| formula | method | shortest distance across [Å] |
|---|---|---|
| Ca3WO6(10-1) on a SnO2(100) substrate | r2SCAN+rVV10 | 1.99 |